DFT results

Q: What does PET-OMat-S (machine-learned potential) give for Sn8Ni4Pt3Pd (space group I4mm) (remark: doubtful: the cell and its end members may not have kept one structure)?
A: The energy of mixing from PdNiSn2 and PtNiSn2 in the P4mm structure is -0.007 meV/atom.

Task: estimate the r2SCAN meta-GGA result for Pd3PtNi4Sn8 (space group I4mm) (remark: doubtful: the cell and its end members may not have kept one structure).
Answer: energy of mixing from PdNiSn2 and PtNiSn2 in the P4mm structure -0.080 meV/atom